lanthanum nitride (LaN) (R3m) / r2SCAN with the gap of HSE06, with independent particles / thin-film extinction coefficient (k) at λ = 193 nm 1.48 / film n at 193 nm 2.40